Computed values

When LuNiSn (space group No. 62) is calculated with r²SCAN, the magnetization M is 0.00 μ_B/atom.

When Gd3MgPtAu (space group P3m1) is calculated with r²SCAN, the volume is 23.9 Å^3/atom.

When 3R-Lu2CCl2 (start: HSE06) is calculated with GW (G0W0 from HSE06), the calculated band gap is 2.17 eV.

We ran HSE06 on KH4F5 (space group C2/m) and found that its calculated band gap is 9.44 eV.

We ran r²SCAN+rVV10 on Ba5Gd2Te4Se4 (space group No. 65) and found that its formation enthalpy is -2.06 eV per atom.

We ran r²SCAN on InPF6 (space group No. 166) and found that its calculated band gap is 5.11 eV.

We ran r²SCAN on Lu2PaS4 (space group No. 10) and found that its bulk modulus K is 69 GPa.

We ran PBE0 on Sr2ThHfO6 (space group No. 146) and found that its calculated direct band gap is 6.81 eV, its calculated density is 7.31 g cm⁻³ and its energy above the lowest-energy combination of other phases is 74 meV atom⁻¹.